Calculated properties

Q: What does r2SCAN+U give for MnTi2O4 in I41/a?
A: The E(lowest non-FM order) − E(FM) is -20 meV per magnetic atom.

Q: What does r2SCAN+rVV10 give for NaYCu2O4 in P4/mmm?
A: The E(lowest non-FM order) − E(FM) is -41 meV per magnetic atom.

Task: estimate the DFT (r2SCAN) result for Ir2NiSi in Pnma, orthorhombic.
Answer: E(lowest non-FM order) − E(FM) -5 meV per magnetic atom

Q: What does DFT (r2SCAN) give for Gd2ZnSi2 in P4/mbm?
A: The E(lowest non-FM order) − E(FM) is -22 meV per magnetic atom.